Simulation summary

ScSi₂ in #63 was studied in LDA, where its density of states within about 0.2 eV of the Fermi level equals 0.361 states/eV per atom.
Within r²SCAN, Sn₂Ag₂LaSr in #164 is found to have a density of states within about 0.2 eV of the Fermi level of 0.541 states/eV per atom.
Within LDA, ZnCdPt₂ in #47 is found to have a density of states within about 0.2 eV of the Fermi level of 0.221 states/eV per atom and a mean Fermi velocity of 10.34 10⁵ m/s.
Within revTPSS, IrHf₂ in #140 is found to have a density of states within about 0.2 eV of the Fermi level of 0.899 states/eV per atom.
RhRuMo₄W₂ in #47 was studied in vdW-DF2, where its density of states within about 0.2 eV of the Fermi level equals 1.188 states/eV per atom.
Ru₂LiSi in #225 (in the LiCo₂Si lattice) was studied in HSE, where its density of states within about 0.2 eV of the Fermi level equals 0.602 states/eV per atom and its mean Fermi velocity equals 7.770 10⁵ m/s.
CuAuZr₂ in #139 was studied in HSE, where its density of states within about 0.2 eV of the Fermi level equals 0.925 states/eV per atom and its mean Fermi velocity equals 5.066 10⁵ m/s.
TaGeSe2 in P-6m2 was studied in HSE, where its density of states within about 0.2 eV of the Fermi level equals 0.387 states/eV per atom, its mean Fermi velocity equals 4.888 10⁵ m/s, its shear modulus (Hill average) equals 32.88 GPa, its Young's modulus (Hill average) equals 85.35 GPa, its elastic constant C11 equals 141.5 GPa and its elastic constant C12 equals 32.84 GPa.